Simulation summary

- Cl-terminated Si(100)-(2×1), one Cl per surface dimer atom, reaction MoO2Cl2 → MoOCl* + O* + Cl* (in which further bonds part too, opening one of the surface's Si-Si bonds, with one of its O inserted into a bond of the surface), surface cell area 1.18 nm²: rev-vdW-DF2//r2SCAN+rVV10 (remark: r2SCAN+rVV10 missed its lab check on barriers; a lower path may exist; a structure isn't fully relaxed; its electronic state is in doubt; other bonds change too; the saddle may be that of another motion) E_a from the adsorbed state 1.63 eV, ΔE‡ relative to the separated reactants 1.37 eV, largest step barrier relative to a minimum on the path 1.61 eV